When the fourth transition state in the aqueous oxidation of the Ge-Si bond of Ge(OH)2F-SiH3 (a cluster model of SiGe) by H2O2 (3 further explicit waters, etchant at 1 mol/L, multistep oxidation; at this point: Ge-O forms, O-O breaks and 3 H transfers) is calculated with ωB97M-V/SMD//B3LYP-D4, the central Ge atomic charge (IAO) is 1.05 e, the partial charge on the leaving silicon from intrinsic atomic orbital analysis is 1.03 e and the forming-bond Ge–O Wiberg index is 0.35.